intermetallic Mg2RuIn [P63/mmc], (0001) surface, d_slab = 16.7 Å
functional: HSE
remark: doubtful: it includes the strain energy of another functional's geometry
specific surface energy: 0.99 J/m2

tantalum vanadium boride TaVB3 [Cmcm], (001) surface, d_slab = 6.1 Å
functional: r²SCAN
mean nearest-neighbor separation: 1.983 angstrom
vertical distance between the film's topmost and bottommost nuclei: 4.683 angstrom
smallest interatomic separation: 1.740 angstrom

HfNi2Cu [I4/mmm], Zr substituting for Hf, 1 in 8
functional: GGA-PBEsol
DOS near EF (about ±0.4 eV): 0.403 states/eV per atom

MoRh2 [Cmcm]
functional: r²SCAN
unit-cell parameter a: 2.742 angstrom
unit cell dimension b: 14.21 angstrom
c-axis length: 4.364 angstrom

calcium cadmium antimonide Ca2CdSb2 [Cmc21], (010) surface, d_slab = 8.6 Å
functional: PBEsol+D3(BJ)
ionisation energy: 3.28 eV

silver mercury tin sulfide Ag2HgSnS4 [Pmn21], Bi_Sn center, site fraction 1/4
functional: r²SCAN
M_tot per cell: 0.997 μB
maximum atom-resolved spin moment: 0.169 μB

IrSn [P-3m1], As substituting for Sn, 1 in 18
functional: r²SCAN
unit-cell parameter a: 3.966 angstrom
c-axis length: 5.630 angstrom
doped-site bond distance d_avg, averaged over the 6 nearest neighbours: 2.492 angstrom
relative change in volume per atom: -1.224 %

EuCuOSe [P4/nmm], (100) surface, 7.8 Å film
functional: r²SCAN
specific surface energy: 0.75 J/m2

C2Hf3N2Zr [C2/m], (010) surface, d_slab = 8.1 Å
functional: r2SCAN+SOC
remark: doubtful: it includes the strain energy of another functional's geometry
specific surface energy: 3.32 J/m2

CaGa4 [I4/mmm]
functional: PET-MAD-S 1.6 (machine-learned potential)
heat of formation: -0.43 eV/atom

Al3AsInSb3 [Cm], (010) surface, d_slab = 4.3 Å
functional: DFT-LDA
electron affinity: 3.84 eV

intermetallic Mo2RuNi [I4/mmm]
functional: PET-OMat-S (machine-learned potential)
elastic stiffness constant C44: 155.6 GPa
isotropic Poisson ratio (VRH): 0.305
longitudinal acoustic velocity (polycrystalline average): 6.232 km s⁻¹
isotropic aggregate VS: 3.300 km s⁻¹
Debye temperature from elastic wave velocities: 456.1 K

6H-PbI2 [P3m1], sheet, 3 layers
functional: DFT-LDA
ionisation energy: 6.46 eV

CuBiSF2 [Cmcm], (100) surface, 5.8 Å film
functional: HSEsol
calculated Eg: 3.38 eV

intermetallic ZrNbW4 [F-43m]
functional: r²SCAN
unit-cell parameter a: 7.553 angstrom

Ba2Si3O8 [P21/c], (001) surface, 13.9 Å film
functional: PBEsol+D3(BJ)
ionisation energy: 3.48 eV

Hg3MgSe2Te2 [Pmm2], Ga_Hg center (next to 2 Se and 2 Te), site fraction 1/12
functional: r²SCAN
unit-cell parameter a: 4.476 angstrom
unit cell dimension b: 4.532 angstrom
c-axis length: 12.47 angstrom
doped-site bond distance d_avg, averaged over the 4 nearest neighbours: 2.577 angstrom
relative change in volume per atom: -0.409 %

intermetallic Ba2ZnSn [P21/m]
functional: PET-OMat-S (machine-learned potential)
average volume per atom: 38.8 Å³/atom

LaAgSe2O8 [P-3m1]
functional: r²SCAN
median energy of optical transitions: 9.255 eV

stannite CdCu2Se4Sn
functional: r²SCAN
unit-cell parameter a: 5.857 angstrom
c-axis length: 11.46 angstrom
expt.: a = 5.814 Å (tetragonal)

intermetallic Mg5LaAg4 [P4/mmm]
functional: HSE
remark: doubtful: it includes the strain energy of another functional's geometry
heat of formation: -0.20 eV/atom

intermetallic CoPd2 [C2/m], (001) surface, d_slab = 11.9 Å
functional: HSE03
calculated Eg: 0.00 eV

Ge2Se2SnTe [Cmc21], (110) surface, d_slab = 5.7 Å
functional: TPSS
ionisation energy: 4.47 eV

zirconium lead phosphide Zr5Pb3P [P63/mcm], V_Zr^0 center (8-fold site), 36-atom cell, chemical potentials of the pure elements
functional: r2SCAN+SOC
remark: doubtful: it includes the strain energy of another functional's geometry
E_f: 1.95 eV

intermetallic Ta3Nb5 [P4/mmm]
functional: HSE12s
DOS near EF (about ±0.4 eV): 1.223 states/eV per atom

Ba2Ag [P-3m1], (10-10) surface, 12.3 Å film
functional: r²SCAN
remark: doubtful
DOS near EF (about ±0.2 eV): 0.973 states/eV per atom

CsCl-type AlY, (110) surface, d_slab = 12.6 Å
functional: HSEsol
remark: doubtful: it includes the strain energy of another functional's geometry
specific surface energy: 1.27 J/m2

intermetallic Ni10Au2In3Co [Pmmm]
functional: GGA-PBEsol
ρ: 11.12 g/cm^3
mean nearest-neighbor separation: 2.552 angstrom
unit-cell parameter a: 5.368 angstrom
unit cell dimension b: 5.404 angstrom
c-axis length: 7.125 angstrom
mean In–neighbor distance (12 nearest neighbors): 2.661 angstrom

scandium titanium manganese silicide Sc2TiMnSi2 [P-4m2], (001) surface, d_slab = 21.1 Å
functional: r²SCAN
remark: doubtful
vacuum work function: 2.94 eV

intermetallic VFeRh14 [P4/mmm], v_Rh^0 center (site 1 of 5), 32-atom cell, chemical potentials of the pure elements
functional: GGA-PBEsol
E_f: 2.12 eV

HfTi3Al2C2 [P3m1]
functional: GGA-PBEsol
DOS near EF (about ±0.4 eV): 0.389 states/eV per atom

tin tantalum niobium oxide SnTaNbO6 [Cm]
functional: HSEsol
calculated Eg: 3.26 eV